| formula | symmetry | system | theory | remark | magnetic moment per atom [Bohr magnetons per atom] |
|---|---|---|---|---|---|
| Ni₆MnFe₅ | Cm | - | hybrid DFT (HSE06) | - | 1.92 |
| HfVSnS₆ | Cm | - | HSEsol | - | 0.11 |
| NbVCo₂ | P4/mmm | - | DFT (r2SCAN) | - | 0.40 |
| (001) RuNi₅ surface | Pmmn | 10.0 Å film | DFT (PBEsol) | - | 0.67 |
| (11-20) Co₃Ni₂Ag surface | P-6m2 | 5.1 Å film | DFT (r2SCAN) | - | 1.22 |
| (110) NiAlS₂ surface | I-42d | 5.5 Å film | HSEsol | - | 0.25 |
| (10-10) CoPtCu₄ surface | P-3m1 | 4.5 Å film | hybrid DFT (HSE06) | - | 0.30 |
| (110) Fe₂CoPtB₂ surface | Fmm2 | 3.7 Å film | DFT (r2SCAN) | - | 1.23 |
| MgVI₄ | P2/m | freestanding sheet, 2 layers | DFT (r2SCAN) | - | 0.50 |
| WCo₄Al | P-3m1 | - | DFT (PBEsol) | - | 0.15 |
| (100) Pt₈Ni surface | I4/mmm | 16.5 Å film | DFT (r2SCAN) | - | 0.29 |
| NbCo₂Ni₂Ag | Imm2 | - | hybrid DFT (HSE06) | - | 0.68 |
| Fe₈Co₂Si | C2/m | - | HSEsol | - | 2.41 |
| MnPd₃PtZn₃ | Pmmm | - | DFT (r2SCAN) | - | 0.58 |
| Cu₄PdO₈ | F-43m | - | DFT-LDA | - | 0.00 |
| VSnS4 | P21/c | (001) surface, 6.2 Å film | DFT (PBEsol) | - | 0.17 |
| (100) Fe₃PdNi₆ surface | P2₁/m | 12.6 Å film | DFT (PBEsol) | - | 1.27 |
| (10-10) Y₂Co₃Ge surface | P6₃/mmc | 9.0 Å film | DFT (r2SCAN) | - | 0.60 |
| (100) YCo₄Sn₆ surface | I-42m | 9.9 Å film | DFT (PBEsol) | - | 0.12 |
| Pu2BiSb | P4/mmm | - | PBEsol+SOC | - | 2.36 |
| (110) Fe₂CoPt₂Ni surface | P4mm | 5.6 Å film | DFT (r2SCAN) | - | 1.69 |
| (110) TiVAl₂ surface | P4/mmm | 3.8 Å film | TM | - | 0.18 |
| (110) Ti₄NiZn surface | P4/mmm | 8.4 Å film | DFT (r2SCAN) | doubtful | 0.30 |
| YIr₂O₆ | - | film, in (11-20) orientation,, about 10 Å thick (on the ordered crystal's own axes) | MS-B86bl | not the ground state | 0.02 |